DFT results

We ran HISS + transition-state theory with a kT/h prefactor on oxygen vacancy near the a-SiO2/a-InGaZnO4 interface (2.2 Å into the amorphous InGaZnO4 from interface 1, total charge +1, reaction: H in the O vacancy → the vacancy + H on a nearby anion) (remark: one path at one site in one model; an end point may not be fully relaxed; may include a change elsewhere in the stack; the products have a lower arrangement; not checked against measurements) and found that its log10 of the ZPE-corrected reverse rate constant in s⁻¹ at 125 °C is -2.8 and its log10 of the ZPE-corrected reverse rate constant in s⁻¹ at 400 °C is 3.9.
We ran HISS + transition-state theory with a kT/h prefactor on a near-interface dangling-bond defect on a Si atom bonded to three C atoms, in SiO2 on the polar (0001)/(000-1) surfaces of 4H-SiC (0.8 Å into the 4H-SiC from interface 1, the Si face, (0001), of 4H-SiC against SiO2, total charge -1, reaction: Si-H → H in one of that atom's back bonds) (remark: one path at one site in one model; the bonds that change differ from those named; the same calculation in HSE06 missed its lab check) and found that its log10 of the ZPE-corrected reverse rate constant in s⁻¹ at 125 °C is 8.4 and its log10 of the ZPE-corrected reverse rate constant in s⁻¹ at 400 °C is 10.5.
When a Si3≡Si• dangling bond near the SiO2/Si(001) interface (0.7 Å into the Si from interface 2, total charge +1, reaction: Si-H + H in a bond of the channel → bare Si + H2) is calculated with HSE06 + transition-state theory with a kT/h prefactor (remark: one path at one site in one model; an end point may not be fully relaxed; this method missed its lab check), the log10 of the ZPE-corrected reverse rate constant in s⁻¹ at 125 °C is 8.8 and the log10 of the ZPE-corrected reverse rate constant in s⁻¹ at 400 °C is 10.7.
When a dangling bond on a Ga atom back-bonded to two As and one O, near the interface between Al2O3 and In0.5Ga0.5As(001) terminated by cations (0.5 Å into the In0.5Ga0.5As from interface 2, the lower cation-terminated (001) face of In0.5Ga0.5As against Al2O3, total charge 0, reaction: Ga-H + H′2 → Ga-H′ + HH′) is calculated with r2SCAN + transition-state theory with a kT/h prefactor (remark: one path at one site in one model; not checked against measurements), the log10 of the ZPE-corrected reverse rate constant in s⁻¹ at 125 °C is 4.4 and the log10 of the ZPE-corrected reverse rate constant in s⁻¹ at 400 °C is 8.1.
When a regular Si-O bond near the interface of HfO2/SiO2 on Si0.75Ge0.25(001) strained to Si (0.5 Å into the amorphous SiO2 from interface 1, the upper (001) face of Si0.75Ge0.25 against SiO2, total charge 0, reaction: Si-O + H2 → Si-H + H-O) is calculated with r2SCAN+rVV10 + transition-state theory with a kT/h prefactor (remark: one path at one site in one model; may include a change elsewhere in the stack; not checked against measurements), the log10 of the ZPE-corrected reverse rate constant in s⁻¹ at 125 °C is 4.0 and the log10 of the ZPE-corrected reverse rate constant in s⁻¹ at 400 °C is 7.9.
We ran r2SCAN + transition-state theory with a kT/h prefactor on regular O atom near the a-HfO2/a-InGa3Zn2O8 interface (0.9 Å into the amorphous HfO2 from interface 2, total charge +1, reaction: O-H → H on another O, sought towards the channel's middle) (remark: one path at one site in one model; not checked against measurements) and found that its log10 of the ZPE-corrected reverse rate constant in s⁻¹ at 125 °C is 6.3 and its log10 of the ZPE-corrected reverse rate constant in s⁻¹ at 400 °C is 9.2.
When a regular Ge-O bond near the interface of GeO2 on Ge(001) (1.4 Å into the amorphous GeO2 from interface 1, total charge 0, reaction: Ge-O + HF → Ge-F + H-O) is calculated with r2SCAN+rVV10 + transition-state theory with a kT/h prefactor (remark: one path at one site in one model; may include a change elsewhere in the stack; the bonds that change differ from those named; more than one step, with one saddle converged; not checked against measurements), the log10 of the ZPE-corrected reverse rate constant in s⁻¹ at 125 °C is 6.1 and the log10 of the ZPE-corrected reverse rate constant in s⁻¹ at 400 °C is 9.1.
We ran r2SCAN + transition-state theory with a kT/h prefactor on a regular O atom near the interface of amorphous Al2O3 on ZnO(11-20) (0.8 Å into the amorphous Al2O3 from interface 2, total charge +1, reaction: O-H → H on another O, sought towards the channel's middle) (remark: one path at one site in one model; the products have a lower arrangement; not checked against measurements) and found that its log10 of the ZPE-corrected reverse rate constant in s⁻¹ at 125 °C is 2.1 and its log10 of the ZPE-corrected reverse rate constant in s⁻¹ at 400 °C is 6.7.
When an N dangling bond (backed by two Si) near the interface of Si3N4 on Si(001) (4.4 Å into the amorphous Si3N4 from interface 1, total charge 0, reaction: N• + H2 → N-H + H) is calculated with r2SCAN + transition-state theory with a kT/h prefactor (remark: one path at one site in one model; the products have a lower arrangement; not checked against measurements), the log10 of the ZPE-corrected reverse rate constant in s⁻¹ at 125 °C is 8.8 and the log10 of the ZPE-corrected reverse rate constant in s⁻¹ at 400 °C is 10.7.
We ran RPBE + transition-state theory with a kT/h prefactor on a Si dangling bond (backed by two Si and one Ge, a centre of the Pb family) near the interface of SiO2 on Si0.75Ge0.25(001) strained to Si (0.9 Å into the Si0.75Ge0.25 from interface 1, total charge 0, reaction: Si-H + H2O → Si-OH + H2) (remark: one path at one site in one model; an end point may not be fully relaxed; not checked against measurements) and found that its log10 of the ZPE-corrected reverse rate constant in s⁻¹ at 125 °C is -8.6 and its log10 of the ZPE-corrected reverse rate constant in s⁻¹ at 400 °C is 0.4.
When an O vacancy near the interface between amorphous Al2O3 and bixbyite In2O3(001), Al2O3 on top (2.4 Å into the bixbyite In2O3 from interface 1, total charge +2, reaction: H in the O vacancy + H on a nearby anion → the vacancy + H2) is calculated with HISS + transition-state theory with a kT/h prefactor (remark: one path at one site in one model; not checked against measurements), the log10 of the ZPE-corrected reverse rate constant in s⁻¹ at 125 °C is 10.8 and the log10 of the ZPE-corrected reverse rate constant in s⁻¹ at 400 °C is 11.9.
When oxygen vacancy near the a-HfO2/a-In3GaZn2O8 interface (0.0 Å into the amorphous HfO2 from interface 2, total charge 0, reaction: the O vacancy + H2 → 2 H on its cations) is calculated with r2SCAN + transition-state theory with a kT/h prefactor (remark: one path at one site in one model; may include a change elsewhere in the stack; an end point may not be fully relaxed; not checked against measurements), the log10 of the ZPE-corrected reverse rate constant in s⁻¹ at 125 °C is 5.2 and the log10 of the ZPE-corrected reverse rate constant in s⁻¹ at 400 °C is 8.6.
When an O vacancy near the interface of amorphous SiO2 on monolayer MoS2 (2.5 Å into the amorphous SiO2 from interface 1, total charge 0, reaction: Si-Si + H2O → Si-OH + H-Si) is calculated with r2SCAN+rVV10 + transition-state theory with a kT/h prefactor (remark: one path at one site in one model; not checked against measurements), the log10 of the ZPE-corrected reverse rate constant in s⁻¹ at 125 °C is -28.9 and the log10 of the ZPE-corrected reverse rate constant in s⁻¹ at 400 °C is -11.6.
We ran r2SCAN + transition-state theory with a kT/h prefactor on a •N=Si2 center near the Si3N4 interface with polar GaN surfaces (2.4 Å into the amorphous Si3N4 from interface 2, the N face, (000-1), of GaN against Si3N4, total charge 0, reaction: N-H + H′2 → N-H′ + HH′) (remark: one path at one site in one model; an end point may not be fully relaxed; more than one step, with one saddle converged; not checked against measurements) and found that its log10 of the ZPE-corrected reverse rate constant in s⁻¹ at 125 °C is -1.2 and its log10 of the ZPE-corrected reverse rate constant in s⁻¹ at 400 °C is 4.8.
We ran HISS + transition-state theory with a kT/h prefactor on oxygen vacancy near the a-HfO2/a-InGaZnO4 interface (0.0 Å into the amorphous HfO2 from interface 1, total charge +1, reaction: H in the O vacancy → the vacancy + H on a nearby anion) (remark: one path at one site in one model; an end point may not be fully relaxed; may include a change elsewhere in the stack; more than one step, with one saddle converged; not checked against measurements) and found that its log10 of the ZPE-corrected reverse rate constant in s⁻¹ at 125 °C is -3.2 and its log10 of the ZPE-corrected reverse rate constant in s⁻¹ at 400 °C is 3.6.
We ran HSE06 + transition-state theory with a kT/h prefactor on oxygen vacancy near the a-HfO2/a-InGaZn4O7 interface (1.8 Å into the amorphous HfO2 from interface 2, total charge +2, reaction: H in the O vacancy + H on a nearby anion → the vacancy + H2) (remark: one path at one site in one model; the products have a lower arrangement; not checked against measurements) and found that its log10 of the ZPE-corrected reverse rate constant in s⁻¹ at 125 °C is 5.8 and its log10 of the ZPE-corrected reverse rate constant in s⁻¹ at 400 °C is 8.9.
We ran HISS + transition-state theory with a kT/h prefactor on Si dangling-bond defect of the N_2O≡Si type near the interface of Si4O5N2 on Si(001) (4.1 Å into the amorphous Si4O5N2 from interface 1, total charge 0, reaction: Si-H + HF → Si-F + H2) (remark: one path at one site in one model; an end point may not be fully relaxed; more than one step, with one saddle converged; the path dips below its end; the products have a lower arrangement; not checked against measurements) and found that its log10 of the ZPE-corrected reverse rate constant in s⁻¹ at 125 °C is -13.3 and its log10 of the ZPE-corrected reverse rate constant in s⁻¹ at 400 °C is -2.4.
We ran HISS + transition-state theory with a kT/h prefactor on an O vacancy near the interface of amorphous HfO2 on monolayer MoS2 (1.1 Å into the amorphous HfO2 from interface 1, total charge +2, reaction: H in the O vacancy + H on a nearby anion → the vacancy + H2) (remark: one path at one site in one model; may include a change elsewhere in the stack; not checked against measurements) and found that its log10 of the ZPE-corrected reverse rate constant in s⁻¹ at 125 °C is -2.3 and its log10 of the ZPE-corrected reverse rate constant in s⁻¹ at 400 °C is 4.1.
When an O vacancy near the interface of monoclinic HfO2 with its (001) face on amorphous SiO2 (2.2 Å into the amorphous SiO2 from interface 1, total charge 0, reaction: among the atoms of Si-Si + a free H atom, a step that breaks Si-Si and Si-O and forms Si-H) is calculated with r2SCAN + transition-state theory with a kT/h prefactor (remark: one path at one site in one model; a more direct path may be much lower; not checked against measurements), the log10 of the ZPE-corrected reverse rate constant in s⁻¹ at 125 °C is -1.6 and the log10 of the ZPE-corrected reverse rate constant in s⁻¹ at 400 °C is 4.5.
When oxygen vacancy near the a-Al2O3/a-InGa3Zn2O8 interface (1.2 Å into the amorphous Al2O3 from interface 1, total charge 0, reaction: the O vacancy + H2 → 2 H on its cations) is calculated with RPBE + transition-state theory with a kT/h prefactor (remark: one path at one site in one model; the products have a lower arrangement; not checked against measurements), the log10 of the ZPE-corrected reverse rate constant in s⁻¹ at 125 °C is 4.9 and the log10 of the ZPE-corrected reverse rate constant in s⁻¹ at 400 °C is 8.4.
When a Si dangling bond (backed by three C) near the interface of Al2O3 on 4H-SiC(0001) (0.9 Å into the 4H-SiC from interface 1, the Si face, (0001), of 4H-SiC against Al2O3, total charge +1, reaction: among the atoms of Si-H + H in a bond of the channel, a step that breaks C-H, Si-H and Al-O and forms O-H) is calculated with HSE06 + transition-state theory with a kT/h prefactor (remark: one path at one site in one model; a more direct path may be much lower; an end point may not be fully relaxed; more than one step, with one saddle converged; the path dips below its end; not checked against measurements), the log10 of the ZPE-corrected reverse rate constant in s⁻¹ at 125 °C is -6.7 and the log10 of the ZPE-corrected reverse rate constant in s⁻¹ at 400 °C is 1.6.
We ran r2SCAN + transition-state theory with a kT/h prefactor on a regular O atom near the interface of amorphous HfO2 on amorphous In2O3 (4.2 Å into the amorphous In2O3 from interface 2, total charge +1, reaction: O-H → H on another O, sought towards the channel's middle) (remark: one path at one site in one model; an end point may not be fully relaxed; may include a change elsewhere in the stack; the path dips below its end; not checked against measurements) and found that its log10 of the ZPE-corrected reverse rate constant in s⁻¹ at 125 °C is 7.1 and its log10 of the ZPE-corrected reverse rate constant in s⁻¹ at 400 °C is 9.7.
We ran HSE06+D3(BJ) + transition-state theory with a kT/h prefactor on an O vacancy near the interface of amorphous HfO2 on monolayer WS2 (1.1 Å into the amorphous HfO2 from interface 1, total charge +2, reaction: H in the O vacancy + H on a nearby anion → the vacancy + H2) (remark: one path at one site in one model; may include a change elsewhere in the stack; not checked against measurements) and found that its log10 of the ZPE-corrected reverse rate constant in s⁻¹ at 125 °C is -1.9 and its log10 of the ZPE-corrected reverse rate constant in s⁻¹ at 400 °C is 4.4.
We ran HSE06 + transition-state theory with a kT/h prefactor on a Ge dangling bond (backed by two Ge and one O) near the interface of Al2O3 on Ge(001) (0.3 Å into the Ge from interface 2, the lower (001) face of Ge against Al2O3, total charge +1, reaction: Ge-H + H on an anion → bare Ge + H2) (remark: one path at one site in one model; the atom ends bonded to another, not bare; not checked against measurements) and found that its log10 of the ZPE-corrected reverse rate constant in s⁻¹ at 125 °C is 10.7 and its log10 of the ZPE-corrected reverse rate constant in s⁻¹ at 400 °C is 11.8.
We ran HISS + transition-state theory with a kT/h prefactor on an O vacancy near the interface of amorphous Al2O3 on amorphous In3GaZn2O8 (0.6 Å into the amorphous In3GaZn2O8 from interface 2, total charge +1, reaction: H in the O vacancy → the vacancy + H on a nearby anion) (remark: one path at one site in one model; the products have a lower arrangement; not checked against measurements) and found that its log10 of the ZPE-corrected reverse rate constant in s⁻¹ at 125 °C is 4.2 and its log10 of the ZPE-corrected reverse rate constant in s⁻¹ at 400 °C is 8.0.
When a Ga DB backed by three N atoms near the interface of SiO2 with the polar faces of Al0.25Ga0.75N (0.6 Å into the Al0.25Ga0.75N from interface 1, the metal face, (0001), of Al0.25Ga0.75N against SiO2, total charge 0, reaction: Ga• + HCl → Ga-Cl + H) is calculated with r2SCAN+rVV10 + transition-state theory with a kT/h prefactor (remark: one path at one site in one model; the released atom ends up bonded, not free; an end point may not be fully relaxed; may include a change elsewhere in the stack; more than one step, with one saddle converged; not checked against measurements), the log10 of the ZPE-corrected reverse rate constant in s⁻¹ at 125 °C is 4.3 and the log10 of the ZPE-corrected reverse rate constant in s⁻¹ at 400 °C is 8.0.
When a Si dangling bond (backed by two O and one Ge) near the interface of SiO2 on Ge(001) (1.1 Å into the amorphous SiO2 from interface 2, total charge +1, reaction: Si-H + H on an anion → bare Si + H2) is calculated with HSE06 + transition-state theory with a kT/h prefactor (remark: one path at one site in one model; the bonds that change differ from those named; this method missed its lab check), the log10 of the ZPE-corrected reverse rate constant in s⁻¹ at 125 °C is -3.1 and the log10 of the ZPE-corrected reverse rate constant in s⁻¹ at 400 °C is 3.7.
We ran HISS + transition-state theory with a kT/h prefactor on oxygen vacancy near the a-Al2O3/a-InGaZn4O7 interface (1.4 Å into the amorphous InGaZn4O7 from interface 2, total charge 0, reaction: the O vacancy + H2 → 2 H on its cations) (remark: one path at one site in one model; not checked against measurements) and found that its log10 of the ZPE-corrected reverse rate constant in s⁻¹ at 125 °C is -5.6 and its log10 of the ZPE-corrected reverse rate constant in s⁻¹ at 400 °C is 2.2.
When a vacant O site near the interface of the HfO2/SiO2 stack on the (001) face of Si (0.7 Å into the amorphous SiO2 from interface 1, the upper (001) face of Si against SiO2, total charge 0, reaction: Si-Si + HF → Si-F + H-Si) is calculated with HISS + transition-state theory with a kT/h prefactor (remark: one path at one site in one model; an end point may not be fully relaxed; not checked against measurements), the log10 of the ZPE-corrected reverse rate constant in s⁻¹ at 125 °C is -25.3 and the log10 of the ZPE-corrected reverse rate constant in s⁻¹ at 400 °C is -9.4.
When an O vacancy near the interface of Al2O3 on GaN(0001) (0.8 Å into the amorphous Al2O3 from interface 1, the Ga face, (0001), of GaN against Al2O3, total charge +1, reaction: H in the O vacancy → the vacancy + H on a nearby anion) is calculated with HSE06 + transition-state theory with a kT/h prefactor (remark: one path at one site in one model; the products have a lower arrangement; not checked against measurements), the log10 of the ZPE-corrected reverse rate constant in s⁻¹ at 125 °C is 5.7 and the log10 of the ZPE-corrected reverse rate constant in s⁻¹ at 400 °C is 8.9.